Computed values

Within rev-vdW-DF2//r2SCAN+rVV10, the etch step (*O)3Si(OH) + HF(g) + MeOH(g) → (*O)3SiF + CH3OH(g) + H2O(g) (HF replacing OH, with MeOH as the proton's relay) on α-cristobalite SiO2(101) with a single-silanol density of 4.9 × 10^14 cm⁻² (periodic surface cell, 1.63 nm² in area) (remark: not checked against measurements) is found to have a coadsorption energy of the two molecules before reaction (negative = bound) of -1.33 eV, a reaction energy from the separated reactants to the separated products of -0.30 eV, an energy of the adsorbed product state with respect to the separated reactants of -1.34 eV and a desorption energy of the two gaseous products together of 1.04 eV.